Crystal; Space group; Theory; Minimum optical phonon frequency ω_min at the Γ point (imaginary modes negative) [cm⁻¹]
AgTa3; Pm-3m; EAM (force field); 93.43